Calculated properties

## free-standing α-Ga2O3(11-20) thin film (corundum, R-3c, 6 cation layers), Miller indices referred to a 5.0 × 5.0 × 13.4 Å cell, 2 H2O adsorbed per 39 Å² surface cell on each side
r2SCAN on r2SCAN+rVV10 geometries results
remark: not checked against measurements
energy relative to the bulk β (C2/m) phase and free H2O at 0 K: 85.2 meV per cation
energy of the crystal that it was cut from relative to the bulk β (C2/m) phase: 28.6 meV per cation